Simulation summary

At the DFT-HSE06 level, N on the Sb site in ordered AlSb0.75As0.25 in P-43m (ordered alloy) shows an only thermodynamically stable charge state of 0.00 e.

According to r²SCAN+rVV10 with HSE06 band edges, Ba on Pb's site in galena (PbS) in Fm-3m (remark: this method missed its lab check) has an only thermodynamically stable charge state of 0.00 e.

At the DFT-HSE06 level, Te on the Se site in wurtzite CdSe in P6_3mc shows an only thermodynamically stable charge state of 0.00 e.

At the DFT-HSE06 level, a Pd interstitial defect in α-Bi2Te3 (remark: a lower state may be missing; a further charge may be stable; this method missed its lab check) shows an only thermodynamically stable charge state of 0.00 e.

At the DD-RSH-CAM level, Y on the Al site in ordered Ga0.75Al0.25P in P-43m (ordered alloy) shows an only thermodynamically stable charge state of 0.00 e.

According to DFT-HSE06, interstitial Ar in wurtzite CdS in P63mc (remark: a lower state may be missing; this method missed its lab check) has an only thermodynamically stable charge state of 0.00 e.

According to DFT-HSE06, B on Bi's site in BiSbTe3 in P2/m (an ordered alloy) (remark: a further charge may be stable; this method missed its lab check) has an only thermodynamically stable charge state of 0.00 e.

At the DFT-HSE06 level, Er on the Al site in ordered In0.25Al0.75P in P-43m (ordered alloy) shows an only thermodynamically stable charge state of 0.00 e.